First-principles data

We ran RPBE on rescaled rev-vdW-DF2 geometries on W substituting for one Si atom in the topmost atomic layer of Si-terminated C54 TiSi2(111) (shortest axis a, longest axis c) (remark: the same calculation in rev-vdW-DF2 missed its lab check on pure metals; the clean surface is partly reconstructed) and found that its substitution energy of W for Si relative to bulk W and bulk Si is 2.50 eV and its energy change on moving the impurity to this site from an equivalent site 4.4 Å below the surface is 0.61 eV. We ran BEEF-vdW on rescaled rev-vdW-DF2 geometries on the Ir_Mo defect 3.1 Å beneath the Si-terminated surface of tetragonal MoSi2(112) (remark: the same calculation in rev-vdW-DF2 missed its lab check on pure metals) and found that its substitution energy of Ir for Mo relative to bulk Ir and bulk Mo is 0.24 eV and its energy change on moving the impurity to this site from an equivalent site 5.0 Å below the surface is -0.22 eV. We ran rev-vdW-DF2 on Rh(111) with one Rh atom 4.3 Å below the surface replaced by S (remark: this method missed its lab check on pure metals) and found that its substitution energy of S for Rh (S referenced to gas-phase H2S minus H2, Rh to solid Rh) is 1.02 eV. When W substituting for one Mo atom in the first layer of the Mo(111) surface is calculated with BEEF-vdW on rescaled rev-vdW-DF2 geometries (remark: the same calculation in rev-vdW-DF2 missed its lab check on pure metals), the substitution energy of W for Mo relative to bulk W and bulk Mo is 0.47 eV and the energy change on moving the impurity to this site from an equivalent site 5.2 Å below the surface is 0.44 eV. When W substituting for one Ru atom in the first layer of the Ru(10-10) surface is calculated with BEEF-vdW on rescaled rev-vdW-DF2 geometries (remark: the same calculation in rev-vdW-DF2 missed its lab check on pure metals), the substitution energy of W for Ru relative to bulk W and bulk Ru is 0.01 eV and the energy change on moving the impurity to this site from an equivalent site 4.6 Å below the surface is 0.26 eV. When the NiSi(111) slab with one Rh atom substituted at the Ni site 0.3 Å below its Ni/Si-terminated surface (axis convention b < a < c) is calculated with RPBE on rescaled rev-vdW-DF2 geometries (remark: the same calculation in rev-vdW-DF2 missed its lab check on pure metals), the substitution energy of Rh for Ni relative to solid Rh and ferromagnetic bulk Ni is -0.71 eV and the energy change on moving the impurity to this site from an equivalent site 4.0 Å below the surface is -0.19 eV. We ran BEEF-vdW on rescaled rev-vdW-DF2 geometries on Hf in place of one Cu atom 4.1 Å below the Cu(111) surface (remark: the same calculation in rev-vdW-DF2 missed its lab check on pure metals) and found that its substitution energy of Hf for Cu relative to bulk Hf and bulk Cu is 0.31 eV. We ran rev-vdW-DF2 on Cl_Ni in FM Ni(111) (site depth 2.0 Å) (remark: this method missed its lab check on pure metals) and found that its E_sub (Cl from HCl(g) − ½ H2(g), Ni to FM bulk Ni) is 2.88 eV and its energy change on moving the impurity to this site from an equivalent site 4.0 Å below the surface is -0.01 eV.